{"compound": "Fe₃Mo₅N₈", "space_group": "R3m, No. 160", "method": "r²SCAN", "theoretical electronic band gap [eV]": 0.2}